DFT results

crystal & system & method & remark & mean Bader charge (added H bonded to 1 N) [e] & mean H-N bond length (added H bonded to 1 N) [Å] \\
\hline
a rearranged form of α-cristobalite SiO2(101) with NH2, after adsorbing 0.6 HCl per nm² & 1.63 nm² cell & r²SCAN+rVV10 & the surface is metastable, as it has a lower form & 0.43 & 1.017 \\